Crystal	Space group	Functional	Remark	Mixing energy relative to Rb$_4$AuI$_2$Cl and Cs$_4$AuI$_2$Cl in the P2/m structure [meV atom⁻¹]
Cs$_2$Rb$_2$AuI$_2$Cl	P2/m, #10	AM05	doubtful: it includes the strain energy of another functional's geometry	6.822